Computed values

Formula & Space group & Functional & Remark & Result \\
\hline
Sm$_3$Sc(HO$_2$)(SeO$_4$)$_4$(OH)$_3$·4H$_2$O & P1 & hybrid DFT (HSE06) & 4f levels left out & computed smallest direct gap 4.65 eV; computed E$_{gap}$ with SO coupling 4.57 eV \\
Al$_7$Ag$_{24}$GdF$_{48}$ & P$\bar{1}$ & DFT (r2SCAN) & - & V/N 13.3 Å^3/atom \\